LuScO3 (R-3), (01-12) surface; DFT (r2SCAN); surface energy per unit area: 1.3 J/m²
Li5Cu2Ge2 (P-3m1), (0001) surface; DFT (r2SCAN); surface energy per unit area: 0.4 J/m²